Crystal, Space group, System, Method, Remark, Result
Co, No. 194, under [2-1-10] uniaxial tensile stress, PBEsol, -, "σ_true (tension, ε = 1%) 2.95 GPa; σ_true (tension, ε = 2.5%) 6.74 GPa; σ_true (tension, ε = 5%) 11.2 GPa; σ_true (tension, ε = 6.2%) 12.4 GPa; σ_true (tension, ε = 7.5%) 13.2 GPa; σ_true (tension, ε = 8.1%) 13.3 GPa"
hydroxylated (-111) surface of monoclinic HfO2 with 2.3 terminal OH/nm² and 2.3 bridging OH/nm², -, "band of the antisymmetric deformation of CH3 bonded to In (4 modes per cell) at the reacting site after the step O-H* + InMe3 → O-InMe2* + CH4, in-plane cell area of 1.3 nm²", r²SCAN+rVV10, such values missed their lab check in r2SCAN+rVV10; noisy force constants; the product may have lower forms, intensity-weighted ⟨ν̃_harm⟩ 1437 cm-1; ν̃_harm with H replaced by ²H 1040 cm-1
α-cristobalite SiO2(101) with 4.9 single silanols per nm², -, "etch step (*O)2(*S)SiF + HF(g) + NH3(g) → (*O)(*S)SiF2 + *OH + NH3(g) (HF breaking the Si-O back bond, with NH3 as the proton's relay; S in place of one of the site's O neighbours), 1.63 nm² cell", HSE06-D3(BJ)//r²SCAN+rVV10, r2SCAN+rVV10 missed its lab check on barriers; a higher saddle may lie on the way; the product is barely a minimum; the saddle covers only a later part of the step; the saddle covers only part of the step, "barrier for the reverse step, starting from the adsorbed products 0.01 eV"
amorphous InGaZnO_x (In/Ga/Zn molar ratio 4/1/1), -, "O atom (of a hydroxyl; neighbours Ga at 1.92 Å (which has 5 O), In at 2.08 Å (5 O); H at 0.980 Å; 0.98 Å from the defect) at interstitial H (charge +1; as a hydroxyl; nearest metals Zn at 2.3 Å, Ga at 2.5 Å, In at 2.6 Å, In at 3.4 Å and In at 3.4 Å), 1 eV line broadening, absolute energy scale set by the measured peak of ZnO", r²SCAN with half a core hole, such values missed their lab check; a learned potential made the glass; includes a lasting rearrangement of the glass, X-ray absorption onset E_onset at the O K edge (0.25 Mb criterion) 533.37 eV; O K-edge XAS centroid (528–548 eV) 540.12 eV; energy of the 1st of 2 peaks in the oxygen K-edge X-ray absorption spectrum 536.0 eV; energy position of oxygen K-edge XANES peak 2 of 2 538.9 eV
substitutional gold on an titanium site in a-Ti38B25N37, -, averaged over sites, RPBE on r²SCAN geometries, not checked against measurements; a learned potential made the glass; only 2 sites gave a value; sites were chosen for an easy hop of the host's atom, vacancy exchange barrier with a neighboring Ti vacancy 0.68 eV
bare Ge(100) surface with buckled (asymmetric) dimers ordered p(2×2), -, "reaction AlCl3 → AlCl2* + Cl* (dissociative adsorption), A = 1.28 nm² per surface cell", rev-vdW-DF2//r²SCAN+rVV10, r2SCAN+rVV10 missed its lab check on barriers; the saddle may be that of another motion, "activation barrier from the adsorbed state 0.52 eV; transition-state energy relative to the separated reactants -1.00 eV; activation energy of the reverse reaction 0.05 eV; overall activation energy, largest rise from any state to a later one 0.52 eV"
elementary step CH3OH* → CH3O* + H* on Cl-covered Mo(110) with 5.3 preadsorbed Cl atoms per nm², -, in-plane cell area 1.12 nm², RPBE//rev-vdW-DF2, "the layer rearranges into a higher form than its reference, and a lower one may exist; any barrier to entering the layer is left out", energy of the activated complex relative to the reactant in the gas phase 0.72 eV
glassy GeSe2, -, "reaction Se-Se + HBr → Se-Br + H-Se of one molecule with one Se-Se bond, at one 2.34 Å bond picked for a low transition state and for a low product, with the attacked Se bonded to 1 Se and 1 Ge, and the leaving Se to 1 Se and 1 Ge at an angle of 101° to the bond, in the product", r²SCAN+rVV10, a learned potential made the glass, Bader effective charge of the Se being attacked -0.09 e; net Bader charge on the departing Se -0.11 e; Bader charge q of the Br from the incoming molecule -0.33 e; Bader charge of the transferred hydrogen -0.02 e
cubic In2O3, -, "silicon–zinc complex (Si_In–Zn_In), charge 0, C1 symmetry, local vibrational mode: the highest of 4 found about its light atoms, mainly a stretch of O-Si", RPBE at r²SCAN's lattice, "its lab check passed, but had no case like this; the structure may be metastable in r2SCAN", harmonic vibrational frequency 776 cm-1
gas-phase reaction Sn(CH3)4 + CH3SH → Sn(CH3S)(CH3)3 + CH4, -, -, CCSD(T)//ωB97X-D3(BJ), -, enthalpy change of the reaction at 298 K -82.1 kJ mol⁻¹
reaction Ni(acac)2* → Ni(CH3C(O)CHC(CH2)O)(acac)* + H* on Al-terminated Ni2Al3(10-11), -, acac: acetylacetonate, r²SCAN+rVV10//rev-vdW-DF2, this method puts whole depositions too far uphill, ΔE_r (each adsorbed species calculated separately) -0.18 eV
CCCC(CF)O(ads) → CCCC(C)O(ads) + F(ads) on Al/Cu-terminated θ-CuAl2(101), -, -, optB88-vdW//rev-vdW-DF2, not checked against measurements; the surface itself rearranges, ΔE_r (each adsorbed species calculated separately) -1.82 eV
CH3CH2I* → CH2CH2I* + H* on Rh(111) precovered with 9.9 CO/nm², -, in-plane cell area 1.01 nm², RPBE//rev-vdW-DF2, not checked against measurements, ΔE_r (each adsorbed species calculated separately) 1.51 eV
amorphous Ga-Zn oxide (Ga:Zn = 1:2), -, "Zn atom (bonded to 4 O; 3.09 Å from the defect) at an O vacancy (charge 0; the missing O was bonded to 4 Zn; nearest metals Zn at 1.5 Å, Zn at 1.6 Å, Zn at 1.9 Å, Zn at 2.2 Å and Zn at 3.1 Å)", HSE06 on r²SCAN geometries, such values missed their lab check; a learned potential made the glass, ⁶⁷Zn NQCC (C_Q) 32.8 MHz
ordered Hf0.5Zr0.5O2, No. 7, "aluminum–carbon complex (Al_Hf–C_O), polar orthorhombic phase, Hf and Zr in alternate (001) planes, charge 0, spin 1/2, on the O site with 2 Hf and 1 Zr at a mean 2.11 Å, about C1 symmetry, nucleus: Zr with 7 O at 2.09 to 2.26 Å, 3.15 Å from the atom with the most spin", HSE06, the isotropic part lacks core polarization, ⁹¹Zr anisotropic hyperfine coupling constant b (A∥ = a + 2b) -1.52 MHz
the reactant complex of the gas-phase protolysis W(OH)2Cl4 + H2O → W(OH)3Cl3 + HCl, -, singlet, PW6B95-D3(BJ)//ωB97X-D3(BJ), not checked against measurements, relative enthalpy at 298 K (vs. separated reactants) -46.3 kJ mol⁻¹